Computed values

## tantalum disilicide (#151), rhodium atom occupying a silicon lattice site (Rh_Si), substituted fraction x = 1/18
HSE06 hybrid DFT results
density of states within about 0.4 eV of the Fermi level: 0.283 states/eV per atom